Formula, Symmetry, Case, Theory, Result
Sc2TiO, P63/mmc, -1% biaxial strain in the (0001) plane, PBEsol+DMFT, largest local d moment surviving at long times in the paramagnet 0.203 μB; largest instantaneous d-shell magnetic moment 1.679 μB; quasiparticle mass renormalisation 1.105
AgCuCl6, "R-3, No. 148", at p = 3 GPa, PBEsol+DMFT, largest local d moment surviving at long times in the paramagnet 0.005 μB; largest instantaneous d-shell magnetic moment 0.285 μB
HfRhP, "Pnma, No. 62", -, PBEsol+DMFT, largest local d moment surviving at long times in the paramagnet 0.022 μB; largest instantaneous d-shell magnetic moment 1.189 μB; quasiparticle mass renormalisation 1.044
MoW2Se3Te3, "P3m1, No. 156", -, PBEsol+DMFT, largest local d moment surviving at long times in the paramagnet 0.127 μB; largest instantaneous d-shell magnetic moment 1.816 μB; quasiparticle mass renormalisation 1.051
CoNi3Pt4, I4/mmm, -, PBEsol+DMFT, largest local d moment surviving at long times in the paramagnet 1.330 μB; largest instantaneous d-shell magnetic moment 1.817 μB; quasiparticle mass renormalisation 2.038
IrCo3Ni, "Imm2, No. 44", -2% biaxial strain parallel to (010), PBEsol+DMFT, largest local d moment surviving at long times in the paramagnet 0.778 μB; largest instantaneous d-shell magnetic moment 1.608 μB; quasiparticle mass renormalisation 1.893
AuNiP, "P4/nmm, No. 129", fixed RhNiP cell, PBEsol+DMFT, largest local d moment surviving at long times in the paramagnet 0.047 μB; largest instantaneous d-shell magnetic moment 0.948 μB; quasiparticle mass renormalisation 1.101
Mg2NiAl, "P63/mmc, No. 194", "uniaxially strained by +1.5% along [1-100], zero transverse strain", PBEsol+DMFT, largest local d moment surviving at long times in the paramagnet 0.026 μB; largest instantaneous d-shell magnetic moment 0.904 μB; quasiparticle mass renormalisation 1.072
VS2 (vanadium disulfide), "R-3m, No. 166", -, PBEsol+DMFT, largest local d moment surviving at long times in the paramagnet 0.346 μB; largest instantaneous d-shell magnetic moment 1.821 μB; quasiparticle mass renormalisation 1.359
La2CuO4 (lanthanum cuprate), "Cmce, No. 64", -1.5% biaxial strain parallel to (001), PBEsol+DMFT, largest local d moment surviving at long times in the paramagnet 0.798 μB; largest instantaneous d-shell magnetic moment 0.921 μB
Pd3Co3Pt2Ni2, P4mm, -, PBEsol+DMFT, largest local d moment surviving at long times in the paramagnet 1.815 μB; largest instantaneous d-shell magnetic moment 1.957 μB
MnCo3Al2Ga2, "P4/mmm, No. 123", "P4/mmm configuration, 8% heteroatomic pairs", PBEsol+DMFT, largest local d moment surviving at long times in the paramagnet 2.168 μB; largest instantaneous d-shell magnetic moment 2.717 μB